Computed values

Compound; Symmetry; Case; Theory; Remark; Result
Re_2 on ML 1T-PtSe2; -; no reaction with the surface; DFT (PBEsol); "the same calculation in r2SCAN+rVV10 missed its lab check; rests on an intact structure that is metastable against reacting with the surface"; relative energy of the upright or heaped isomer with respect to the flat-lying isomer -0.12 eV
wurtzite ZnO; -; complex formed by a Na substitutional on Zn and a vacancy on the O sublattice, spin magnetic moments of 0 and 1 μB in charge states +1 and 0, respectively; DD-r²SCAN; one charge is never the lowest (negative U); "mass-weighted atomic displacement between the relaxed +1 and 0 charge states 6.32 amu^½ Å; maximum ionic displacement between the +1 and 0 charge states 0.44 Å"
bare Ge(100) p(2×2) surface with tilted dimers; -; "surface Ge atom (bonded to 3 Ge, and to W of the adsorbate; 0.5 Å below the adsorbate-free surface's top heavy atom) beside intact adsorbed WF6, surface concentration Γ = 0.78 nm⁻²"; r²SCAN on r²SCAN+rVV10 geometries; partly dissociated, with a bond stretched by over 18%; "Bader effective charge of germanium in the ground state 0.03 e; final-state Bader charge of Ge, including the core-hole charge -0.33 e"
reactant complex of the gas-phase protolysis Si(CH3)3(N(CH3)2) + CH3CH2OH → Si(CH3)3(OCH2CH3) + HN(CH3)2; -; in the singlet electronic state; ωB97X-D3(BJ); -; "ΔS(298 K, 1 bar) relative to separated reactants -160.1 J/(mol K); Hirshfeld partial charge summed over the first reactant's atoms 0.08 e"
zinc blende GaN with Li on 8.33% of the cation sites and Hf on 16.7% of the cation sites; -; stress-free, one quasi-random Ga36Hf8Li4N48 cell; DFT-LDA; not checked against measurements; lattice constant a 4.534 Å
diamond cubic Si; Fd-3m; complex formed by substitutional B and interstitial Si, spin magnetic moments of 0 and 1 μB in charge states +1 and 0, respectively; DD-r²SCAN; "one charge is never the lowest (negative U); from an extrapolated curve; such values missed their lab check"; "E_rel (q = 0, from the q = +1 geometry) 0.68 eV; HR factor, q = 0, starting at the q = +1 geometry 31"
hydroxylated alpha-Al2O3 (0001) carrying 15.3 × 10¹⁴ bridging OH/cm²; -; "band of the rock of CH3 bonded to N (mixed with the antisymmetric deformation of CH3 bonded to N; the highest in wavenumber of 3 such; one mode per cell) at the reacting site before the step O-H* + O-SiMe2(NMe2)* → (O)2SiMe2* + HNMe2 (earlier: SiMe2(NMe2)2 binds at O-H and loses NMe2 as HNMe2), computational cell 1.4 nm² in area"; rev-vdW-DF2; not checked against measurements; IR intensity per cell from the dynamic dipole normal to the surface 4.4 km/mol
a-Al2O3 on a-In3GaZn2O8; -; "Zn atom (bonded to 4 O at 1.87 to 2.01 Å; 2.2 Å from the defect's centre; 2.6 Å into the amorphous In3GaZn2O8 from the interface) at an O vacancy (charge +2; 1.1 Å into the amorphous In3GaZn2O8 from the interface) in a stack"; HSE06 ΔSCF; "atoms' shifts narrowly missed their lab check; one small model of the interface; includes a wider rearrangement of the stack"; Zn 2p BE shift (reference: mean peak position inside the amorphous In3GaZn2O8, defect absent) 0.79 eV
vdW bilayer of In2S3 with α-In2Se3-type layers stacked AcBbA BcCaB and their four-coordinate sides in contact; -; anion sites in capitals, lowest plane first, at a biaxial strain of +4%; rev-vdW-DF2 with spin-orbit coupling; not checked against measurements; "energy of the valence band top at K measured from the vacuum level above -7.156 eV; layer-projected weight of the valence band maximum (VBM) on layer 1 from the bottom 100 %; layer-projected weight of the valence band maximum (VBM) on layer 2 from the bottom 0.00 %; zone-center conduction-band minimum (CBM) measured from the upper-surface vacuum level -6.519 eV; CBM weight on layer 1 from the bottom 43 %; CBM weight on layer 2 from the bottom 57 %"
amorphous phase of InGaZnO4 (270 K/ps quench); -; O atom (neighbours Ga at 1.84 Å (which has 4 O), Ga at 1.91 Å (5 O), Zn at 2.02 Å (5 O)), melt-quench model no. 5, without defects, 1 eV smearing, energy calibration from the experimental ZnO peak position; r²SCAN with a full core hole; "such values missed their lab check; a learned potential made the glass"; "X-ray absorption onset E_onset at the O K edge (0.25 Mb criterion) 532.21 eV; center of gravity of the O K-edge absorption from 528 to 548 eV 538.96 eV; position of the 1st of 3 absorption peaks at the O K edge 534.3 eV; O K-edge XAS peak position (peak 2 of 3) 537.9 eV; photon energy at the 3rd of 3 O K-edge absorption maxima 545.5 eV"
GaN(10-10) surface with one terminal Ga-F bond per top-layer Ga and one terminal N-H bond per top-layer N; -; "etch step *Ga + *NH2 + HF(g) → *Ga-F + NH3(g) (HF turning NH2 into NH3; once the site has reacted with 1 HF), simulation box with 0.99 nm² in-plane area"; r²SCAN+rVV10; the saddle covers only a later part of the step; transition-state shift in the cell's outward dipole moment, referenced to the surface before the step 0.03 e Å
Pb-doped InGaZnO4 (R3m, 6.25% of Ga sites, 7.7×10²⁰ cm⁻³); -; crystalline, Ga and Zn in distinct layers, ordered neutral dopants, lattice constants fixed at pristine r2SCAN values, SOC neglected; LAK on r²SCAN geometries; "not checked against measurements; one dopant per cell can't show mixed charge states"; no. of free carriers per dopant (host conduction or valence band) 0.00
h-BN-like AlN with 6.25% Si and 2.08% compensating vacancies on the cation sublattice, constrained to be planar; -; 0% biaxial strain relative to the wurtzite phase's (0001) plane, one Al44Si3N48 SQS cell; DFT-LDA; not checked against measurements; "lattice constant a 3.080 Å; unit-cell edge c 4.369 Å"
clean Ir(111); -; ordered monolayer of the thiol C6HF5S (R-SH → RS* + ½ H2, R = pentafluorophenyl), 3.93 × 10¹⁴ molecules/cm², 2 per cell; optB88-vdW on rev-vdW-DF2 geometries; "not checked against measurements; noisy by about 0.05 eV"; work function of the bare surface 5.78 eV
SiO2(101) (α-cristobalite, 4.9 single silanols/nm²); -; "band of the Si-O stretch of OH bonded to Si (mixed with the bend of OH bonded to Si; motion of the slab's own bonds; the lower in wavenumber of 2 such; 2 modes per cell) at the reacting site before the step B-O-H* + Hf(NMe2)4 → B-O-Hf(NMe2)3* + HNMe2 (earlier: BCl3 binds at O-H and loses Cl as HCl, then H2O replaces the grafted group's Cl with OH, releasing HCl (twice)), computational cell 1.6 nm² in area"; rev-vdW-DF2; -; average length of the stretching bonds 1.633 Å
W at the (221)[1-10] Σ9 STGB of fcc Rh; -; occupying Rh lattice sites, 2.31 solutes per nm²; r²SCAN + Landauer transport; "this method missed its lab check on pure metals' clean boundaries; may not be converged"; "segregation-induced change in GB specific resistance 0.106 fΩ m²; ASR (area-specific resistance) 0.510 fΩ m²; electron reflection coefficient R (mean) 53.5 %; Landauer G/A 1.049 ×10¹⁵ S/m²"